DFT results

Ba₃SnI₈ (barium tin iodide) (C222); r2SCAN+rVV10; mean Bader charge (Ba) 1.50 e; mean Bader charge (Sn) 0.98 e; mean Bader charge (I) -0.69 e
C₆H₁₃Cl₂Fe₂NO₁₁ (Cc); r2SCAN+SOC; magnetic anisotropy constant 0.048 MJ/m³; magnetic anisotropy energy 0.058 meV per magnetic atom